Computed values

With DFT-r2SCAN, we obtain for Pb3Si5 (space group Cm, monoclinic) an average bond length from Pb to its 4 closest atoms of 2.712 angstrom.
With DFT-r2SCAN, we obtain for Mg2Pb2PAs3 (space group C2, monoclinic) an average bond length from Pb to its 4 closest atoms of 2.691 angstrom.